Q: What does PBEsol ΔSCF on r²SCAN+rVV10 geometries give for a C atom (in C4H10Ga; bonded to 2 H, C and Ga; one of 2 alike) of the adsorbed product of the step O-H* + GaEt3 → O-GaEt2* + C2H6 on α-cristobalite SiO₂(101) with 4.9 Q³ silanols/nm² (θ = 0.61 nm⁻²) (remark: its lab check passed, but had no case like this; the product may have lower forms)?
A: The C 1s BE (vs. E_vac of the adsorbate-free surface, one-point calibration to experiment) is 289.22 eV.